Simulation summary

La3AgAl2 [P4/mmm]; r2SCAN meta-GGA; real part of the dielectric function at 633 nm: -9.6; optical dielectric constant (imaginary part, 633 nm): 23
K2NiO2 [I4/mmm]; r2SCAN+U; Pugh's ductility index (B/G): 2.09; longitudinal sound velocity: 4.43 km s⁻¹; transverse acoustic velocity: 2.39 km s⁻¹; Debye velocity: 2.67 km s⁻¹; Debye temperature: 295 K; κph,min: 0.70 W/(m K)
AgRu4Hf5 [P4/mmm]; r2SCAN meta-GGA; reflectance at a wavelength of 450 nm: 43 %; reflectance at a wavelength of 550 nm: 49 %; reflectance at a wavelength of 633 nm: 51 %; reflectance at a wavelength of 650 nm: 51 %
AlInAg2 [C2/m]; r2SCAN meta-GGA; calculated energy band gap: 0.00 eV